LDA predicts that a neutral Se vacancy (site 2 of 10) in Ta₃MoVSe₁₀ (tantalum molybdenum vanadium selenide) (space group No. 160) (45-atom host supercell, chemical potentials taken from the elemental phases) (remark: doubtful: it includes the strain energy of another functional's geometry) has an E_form of 1.48 eV.
r2SCAN+SOC predicts that a neutral Sr vacancy in SrCu₂Se₂ (strontium copper selenide) (space group No. 164) (45-atom host supercell, chemical potentials taken from the elemental phases) (remark: doubtful: it includes the strain energy of another functional's geometry) has an E_form of 4.04 eV.
r²SCAN gives a neutral Pt vacancy (site 2 of 3) in Sr₂CaPt₇Si₂ (strontium calcium platinum silicide) (space group No. 12) (36-atom host supercell, chemical potentials taken from the elemental phases) an E_form of 2.22 eV.
PET-OMAD-S (machine-learned potential) predicts that a neutral Ge vacancy (next to 4 Ta, 4 V and 1 Zr) in ZrTaV2Ge2 (space group P4mm) (24-atom cell, from the pure elements) has an E_form of 3.94 eV.
vdW-DF3-opt2 predicts that a neutral interstitial B atom in intermetallic CaMg₂Cu₂ (space group No. 12) (45-atom host supercell, chemical potentials taken from the elemental phases) (remark: doubtful: it includes the strain energy of another functional's geometry) has an E_form of 1.40 eV.
HSE06 predicts that a neutral Sr vacancy in Na₂SrSnI₆ (sodium strontium tin iodide) (space group No. 146) (40-atom host supercell, chemical potentials taken from the elemental phases) (remark: doubtful: it includes the strain energy of another functional's geometry) has an E_form of 6.52 eV.
PET-OMat-S+D3(BJ) (machine-learned potential) predicts that a neutral Cs vacancy in CsTlO₂ (cesium thallium oxide) (space group No. 166) (28-atom host supercell, chemical potentials taken from the elemental phases) has an E_form of 2.59 eV.
HSE06 gives a neutral Ge vacancy (site 3 of 3) in ordered Si₀.₅Ge₀.₅ (space group No. 5) (Ge-rich limit, 30-atom supercell) (remark: doubtful: it includes the strain energy of another functional's geometry) an E_form of 3.90 eV.
N12 gives a neutral interstitial C atom in intermetallic MoRh₇ (space group No. 225) (Rh-rich limit, 32-atom supercell) (remark: doubtful: it includes the strain energy of another functional's geometry) an E_form of 0.73 eV.
r2SCAN+D3(BJ)-ATM predicts that a neutral Li interstitial in TeAsI (space group C2/m) (36-atom cell, from the pure elements) (remark: doubtful: it includes the strain energy of another functional's geometry) has an E_form of -1.31 eV.
PBEsol predicts that a neutral S vacancy (next to 1 Cu, 2 In and 1 Sn) in AgCuIn₂Sn₂S₈ (space group No. 44) (28-atom host supercell, chemical potentials taken from the elemental phases) has an E_form of 1.95 eV.
TM predicts that a neutral Ga vacancy (site 2 of 2) in GaBP₂ (space group No. 156) (32-atom host supercell, chemical potentials taken from the elemental phases) (remark: doubtful: it includes the strain energy of another functional's geometry) has an E_form of 1.70 eV.
HSE06 predicts that a neutral Ru antisite on the Ni site (site 2 of 3) in intermetallic Nb₂Ru₃Ni₃Al₄ (space group No. 1) (36-atom host supercell, chemical potentials taken from the elemental phases) (remark: doubtful: it includes the strain energy of another functional's geometry) has an E_form of -0.80 eV.
r2SCAN+D3(BJ)-ATM gives a neutral Cu antisite on the Ge site in Cu₅Ge (copper germanide) (space group No. 12) (Cu-rich limit, 36-atom supercell) (remark: doubtful: it includes the strain energy of another functional's geometry) an E_form of 0.07 eV.
PBEsol predicts that a neutral Ca vacancy in intermetallic CaAg₅ (space group No. 216) (Ca-rich limit, 24-atom supercell) (remark: doubtful) has an E_form of 2.67 eV.
LDA predicts that a neutral Al vacancy (next to 1 As and 3 P) in ordered In₀.₅Al₀.₅P₀.₇₅As₀.₂₅ (space group No. 156) (32-atom host supercell, chemical potentials taken from the elemental phases) (remark: doubtful: it includes the strain energy of another functional's geometry) has an E_form of 4.67 eV.
HSE06+D3(BJ) gives a neutral Sn vacancy (site 3 of 3) in MgSn3Zn2O6 (space group Cm) (24-atom cell, from the pure elements) (remark: doubtful: it includes the strain energy of another functional's geometry) an E_form of 4.77 eV.
r²SCAN gives a neutral Au-on-Pt antisite (site 2 of 3) in Mg2Pt5Au (space group Pbam) (32-atom cell, from the pure elements) an E_form of 0.21 eV.
PBEsol predicts that a neutral P vacancy in Ta4CoP (space group I422) (24-atom cell, from the pure elements) has an E_form of 5.59 eV.
r2SCAN+SOC gives a neutral Te vacancy (site 4 of 5) in Zn₆SeTe₅ (space group No. 6) (24-atom host supercell, chemical potentials taken from the elemental phases) (remark: doubtful: it includes the strain energy of another functional's geometry) an E_form of 3.61 eV.
PBEsol gives a neutral Mg vacancy in ordered Mg₀.₂₅Cd₀.₅Hg₀.₂₅S (space group No. 156) (32-atom host supercell, chemical potentials taken from the elemental phases) an E_form of 5.64 eV.
r2SCAN+D3(BJ)-ATM predicts that a neutral C vacancy (site 4 of 6) in HfTi3Si2C6 (space group P3m1) (48-atom cell, from the pure elements) has an E_form of 2.31 eV.
r²SCAN gives a neutral interstitial Cu atom in GaBAs₂ (space group No. 42) (32-atom host supercell, chemical potentials taken from the elemental phases) an E_form of 2.64 eV.
LDA predicts that a neutral Mg antisite on the Zn site (site 1 of 4) in Mg₂CdZn₄O₇ (magnesium cadmium zinc oxide) (space group No. 160) (42-atom host supercell, chemical potentials taken from the elemental phases) (remark: doubtful: it includes the strain energy of another functional's geometry) has an E_form of -2.59 eV.